hexagonal tungsten mononitride (P-6m2) by DFT-PBEsol -> DOS within ~0.4 eV of E$_F$ 0.506 states/eV per atom
Ge3Si (P63mc), (10-10) surface, 10.4 Å film, hydrogen-capped by DFT-PBE -> electron affinity (EA) 3.67 eV
Ga2AsN (Cm), (010) surface, 16.0 Å film by DFT-PBEsol -> surface energy σ 0.65 J m⁻²
MgSe$_2$Zn (P3m1) by DFT-PBEsol -> lattice constant a 4.083 Å, unit-cell parameter c 6.711 Å, mass density 4.244 g/cm3, mean NN distance 2.473 Å, shortest nearest-neighbor distance 2.441 Å
InAlGa2O6 (R3) by SevenNet-l3i5 (machine-learned potential) -> average volume per atom 10.5 Å^3/atom
Ga3AlS6 (Cm), (010) surface, 7.3 Å film by DFT-PBE -> mean NN distance 2.258 Å, height difference between the highest and lowest nuclei in the film 6.135 Å, shortest nearest-neighbor distance 2.190 Å
HfN$_2$Ta (P-6m2), (11-20) surface, thickness t = 9.0 Å by DFT-r2SCAN (remark: doubtful: it includes the strain energy of another functional's geometry) -> surface energy σ 2.52 J m⁻²
MoSi2-type AlAu$_2$ (I4/mmm) by DFT-PBE (remark: doubtful: it includes the strain energy of another functional's geometry) -> ΔH$_f$ -0.32 eV atom⁻¹ [experiment: AlAu2 (phase not stated): formation enthalpy -25 kcal/mol (298 K)]